We ran r²SCAN on N on Se's site next to Ta on W's site in 2H-WSe2 (P63/mmc) (2H polytype, at the measured lattice, charge 0, Cs symmetry, local vibrational mode: the highest of 4) and found that its fraction of the mode's kinetic energy localized on the defect's N atom is 0.96 and its polar angle θ of the displacement relative to c (defect N) is 67 °.